{"compound": "Pd5Ag(010)", "space_group": "Cmmm", "system": "11.7 Å film", "method": "HSE06", "N(E) within ~0.2 eV of E_F [states/eV per atom]": 0.876}
{"compound": "BaRh2GaAs", "space_group": "I4mm", "system": "(100) surface, 4.2 Å film", "method": "HISS", "remark": "doubtful: it includes the strain energy of another functional's geometry", "E_surf [J/m^2]": 1.16}
{"compound": "Zr3TiO8", "space_group": "Cmmm", "system": "(100) surface, 10.1 Å film", "method": "HSE06", "E_surf [J/m^2]": 1.04}
{"compound": "HfSnS2Se2", "space_group": "P-3m1", "method": "BEEF-vdW", "calculated maximum gap around the Fermi energy [eV]": 0.247, "calculated E_LUMO − E_HOMO [eV]": 0.247}
{"compound": "BaSr4La", "space_group": "Amm2", "method": "SevenNet-l3i5 (machine-learned potential)", "V/N [Å³ per atom]": 51.9}
{"compound": "Sc3Au2Ga4(001)", "space_group": "C2/m", "system": "21.9 Å film", "method": "rev-vdW-DF2", "work function Φ [eV]": 4.26}
{"compound": "Na2LiIrCl6", "space_group": "R3", "system": "point defect Pb_Na (site 1 of 2), 1 in 8", "method": "mBEEF", "net μ_spin per cell [Bohr magnetons]": 0.997, "largest local magnetic moment (spin contribution) [Bohr magnetons]": 0.195}
{"compound": "Be2Ru(10-10)", "space_group": "P6_3/mmc", "system": "3.7 Å film", "method": "PBEsol", "E_surf [J/m^2]": 3.21}
{"compound": "Pt2Co4NiIr3Al10", "space_group": "Cm", "method": "MACE-MPA-0 (machine-learned potential)", "θ_D from the mean sound velocity [K]": 379.1}
{"compound": "Y3CoTe(010)", "space_group": "P2_1/m", "system": "5.8 Å film", "method": "HSE06", "work function Φ [eV]": 2.77}
{"compound": "Nb4VSi3", "space_group": "C2/c", "system": "neutral point defect v_V, 32-atom cell", "method": "PBEsol", "N(E) within ~0.4 eV of E_F [states/eV per atom]": 0.635}
{"compound": "TaCoTe5", "space_group": "Cmcm", "system": "free-standing 2D crystal, 1 layer", "method": "PBEsol", "remark": "doubtful: it includes the strain energy of another functional's geometry", "ΔH_f [eV atom⁻¹]": -0.12}
{"compound": "MnGaGe(001)", "space_group": "I4/mmm", "system": "17.2 Å film", "method": "r2SCAN", "remark": "doubtful", "E_surf [J/m^2]": 0.97}
{"compound": "stannite Cu2HgSiTe4", "space_group": "I-42m", "method": "r2SCAN", "ΔH_f [eV atom⁻¹]": -0.15}
{"compound": "Pd3Ge(010)", "space_group": "Pnma", "system": "7.8 Å film", "method": "PBEsol", "N(E) within ~0.2 eV of E_F [states/eV per atom]": 0.534}
{"compound": "ScHfAg(100)", "space_group": "Pnma", "system": "9.5 Å film", "method": "r²SCAN+D3(BJ)-ATM", "work function Φ [eV]": 3.45}
{"compound": "Ta2NbW3", "space_group": "C2/m", "system": "point defect Mo_Ta (site 2 of 3), 1 in 12", "method": "PBEsol", "energy of substitution [eV]": -0.07}
{"compound": "KIO2F2(100)", "space_group": "Pca2_1", "system": "8.3 Å film", "method": "mBEEF", "remark": "doubtful: it includes the strain energy of another functional's geometry", "E_surf [J/m^2]": 0.27}
{"compound": "WSnS4", "space_group": "C2/m", "system": "sheet, 1 layer", "method": "r²SCAN+D3(BJ)", "calculated E_gap [eV]": 0.00}
{"compound": "CaPtP", "space_group": "P213", "system": "neutral O interstitial, 24-atom cell", "method": "r2SCAN", "maximum atomic displacement in the host lattice [Å]": 0.256}
{"compound": "ordered In0.5Al0.5Se", "space_group": "R3m", "system": "neutral point defect Se_Al, 28-atom cell, from the pure elements", "method": "SCAN+rVV10", "remark": "doubtful: it includes the strain energy of another functional's geometry", "formation energy [eV]": 3.56}
{"compound": "Br2ICl", "space_group": "C2/m", "method": "vdW-DF", "bulk modulus B [GPa]": 8}
{"compound": "Ni3Ag5Au4In4", "space_group": "P-43m", "method": "PBEsol+DMFT", "largest persistent d-electron local moment in the paramagnet [Bohr magnetons]": 0.121, "max. d-shell μ_inst [Bohr magnetons]": 0.961, "quasi-particle mass in units of the bare band mass": 1.333}
{"compound": "Ti2GaGe3(010)", "space_group": "Amm2", "system": "10.9 Å film", "method": "r2SCAN", "nearest-neighbor distance averaged over all atoms [Å]": 2.584, "film thickness (nucleus to nucleus) [Å]": 9.530, "minimum atomic pair distance r_min [Å]": 2.503}